Calculated properties

| formula | space group | system | theory | work function [eV] |
|---|---|---|---|---|
| MoAl12 | Im-3 | (001) surface, 11.3 Å film | DFT (PBEsol) | 4.10 |
| Co₂HfSi₂ | I4/mmm, No. 139 | (1 0 0) surface, film thickness 5.5 Å | DFT (PBE) | 4.29 |